First-principles data

Calculations on a Ga atom (bonded to 4 O; 3.91 Å from the defect) at an O vacancy holding two H (charge +2; as one H on metal and a hydroxyl; the missing O was bonded to 2 In and 1 Ga; nearest metals Ga at 1.9 Å, In at 2.0 Å, In at 2.3 Å, Ga at 3.3 Å and Zn at 3.6 Å) in amorphous InGaZnO4 (cooled at 3 K/ps) with DFT (r2SCAN) (remark: not checked against measurements; a learned potential made the glass; without the cell's charged background, about 0.2 eV higher per unit of positive charge; with the core hole its sign may differ) yield a Ga 1s binding energy shift in the initial-state approximation, relative to the Ga mean in the pristine film of -0.02 eV and an initial-state Ga 1s core-level binding energy shift relative to the same atom in the defect-free structure of 0.05 eV.